DFT results

Task: estimate the HISS result for an O vacancy with 2 N in place of 2 O beside it near the interface of amorphous SiO2 on amorphous InGaZnO4 (6.4 Å into the amorphous InGaZnO4 from interface 1) (remark: one site in one model; a metastable level in HSE06; a nearby site is lower; a lower state of another sort isn't counted; the defect moves or rebonds away from this site; includes a wider rearrangement of the stack; the same calculation in HSE06 missed its lab check).
Answer: transition level above valence band of amorphous InGaZnO4 (+2/+1) 2.33 eV and transition level above valence band of amorphous InGaZnO4 (+1/0) 2.06 eV